{"compound": "β-Si₃N₄ (0001) slab with 6.0 surface NH₂ and 6.0 surface NH per square nanometer", "system": "etch step (*N)SiF3 + NH3(g) → *NH + SiF3(NH2)(g) (NH3 breaking the last Si-N back bond; once the site has reacted with 2 HF), periodic surface cell, 1.50 nm² in area", "method": "r2SCAN+rVV10", "length of the new N-H bond in the product [Å]": 1.02}